formula & space group & functional & result & experiment \\
\hline
rock-salt AgCl & Fm-3m & rev-vdW-DF2 & density 5.62 g/cm³ & density 5.56 g/cm³ (cerargyrite, given as specific gravity) \\
lead selenate & I4$_1$/a, #88 & r²SCAN & density 6.75 g/cm³; energy above competing phases 11 meV/atom; cohesive energy 3.82 eV/atom & PbSeO4 (P21/c): density 6.37 g/cm³ (293 K) \\
LaNb$_7$O$_{19}$ & P$\bar{6}$c2, #188 & r²SCAN & density 5.36 g/cm³; energy above competing phases -2 meV/atom; cohesive energy 6.82 eV/atom & - \\
Hf$_4$Tl$_2$GaN$_2$ & P$\bar{6}$m2, #187 & r²SCAN & density 12.89 g/cm³; cohesive energy 5.61 eV/atom; states at Fermi level 0.28 per eV per atom & - \\
Ti$_6$Pt$_7$Ge$_3$As$_4$ & R3, #146 & r²SCAN & density 9.84 g/cm³; energy above competing phases 46 meV/atom; cohesive energy 5.41 eV/atom & - \\
InZr$_2$N$_2$ & P4/nmm, #129 & r²SCAN & density 7.03 g/cm³; energy above competing phases 78 meV/atom; cohesive energy 6.16 eV/atom; states at Fermi level 0.34 per eV per atom & - \\
RbTlSr2TiNb2O10 & Cc & r²SCAN & density 5.87 g/cm³; energy above competing phases 0 meV/atom; cohesive energy 6.00 eV/atom & - \\
RaNbO3 & Pm-3m & r2SCAN+rVV10 & density 8.64 g/cm³; energy above competing phases -24 meV/atom; cohesive energy 6.49 eV/atom; states at Fermi level 0.25 per eV per atom & - \\
CaMo$_3$F$_{20}$ & P$\bar{1}$, #2 & r2SCAN+U+rVV10 & density 3.55 g/cm³; energy above competing phases 37 meV/atom & - \\
Ca$_3$V$_2$H$_4$Si$_2$O$_8$ & I4$_1$/acd, #142 & r²SCAN & density 3.12 g/cm³; energy above competing phases 64 meV/atom; cohesive energy 5.31 eV/atom & - \\
LaY$_2$Al$_3$O$_9$ & Pnma, #62 & r²SCAN & density 5.73 g/cm³; energy above competing phases 25 meV/atom; cohesive energy 6.84 eV/atom & - \\
GdSn$_2$TaV$_8$O$_{28}$ & Pc, #7 & r²SCAN & density 3.46 g/cm³; energy above competing phases 10 meV/atom; cohesive energy 5.94 eV/atom & - \\
Ba3IrO6 & P21/c & r2SCAN+rVV10 & density 7.00 g/cm³; energy above competing phases -3 meV/atom; cohesive energy 5.42 eV/atom & - \\
La$_9$Ir$_2$In$_8$ & Cmmm, #65 & r²SCAN & density 7.55 g/cm³; energy above competing phases 42 meV/atom; cohesive energy 4.30 eV/atom; states at Fermi level 0.79 per eV per atom & - \\
Ta$_3$W$_2$AuSb & Cmmm, #65 & r²SCAN & density 14.99 g/cm³; energy above competing phases 165 meV/atom; cohesive energy 6.53 eV/atom; states at Fermi level 0.69 per eV per atom & - \\
LiMg$_2$InO$_4$ & I4/mmm, #139 & r2SCAN+rVV10 & density 4.92 g/cm³; energy above competing phases 25 meV/atom; cohesive energy 4.90 eV/atom & - \\
Li$_2$CaLuMgAlN$_4$ & Pc, #7 & r²SCAN & density 4.93 g/cm³; energy above competing phases 30 meV/atom; cohesive energy 4.64 eV/atom & - \\
CuGa$_2$AsS$_2$ & I$\bar{4}$m2, #119 & r²SCAN & density 4.74 g/cm³; energy above competing phases 39 meV/atom; cohesive energy 3.63 eV/atom & - \\
ScMgHfNb$_2$Al$_5$ & R$\bar{3}$m, #166 & GGA-PBEsol & density 5.42 g/cm³; energy above competing phases 53 meV/atom; states at Fermi level 0.48 per eV per atom & - \\
Mg$_2$CoNiIr$_2$ & Cmcm, #63 & r²SCAN & density 10.45 g/cm³; energy above competing phases 41 meV/atom; cohesive energy 4.76 eV/atom; states at Fermi level 0.62 per eV per atom & - \\
AlTeI & Pnma, #62 & r²SCAN & density 4.15 g/cm³; energy above competing phases -28 meV/atom; cohesive energy 3.06 eV/atom & - \\
Cu$_2$HgSiTe$_3$Se & Cm, #8 & r2SCAN+rVV10 & density 6.49 g/cm³; energy above competing phases 23 meV/atom; cohesive energy 3.18 eV/atom & - \\
magnesium hydroxybromide & P3m1, #156 & r²SCAN & density 3.52 g/cm³; energy above competing phases 72 meV/atom; cohesive energy 3.83 eV/atom & - \\
arsenic pentoxide & Pnma, #62 & r2SCAN+rVV10 & density 4.81 g/cm³; cohesive energy 4.12 eV/atom & As2O5 (P212121): cohesive energy 4.0329 eV per atom (0 K); As2O5 (phase not stated): density 4.32 g/cm³ (described as amorphous powder) \\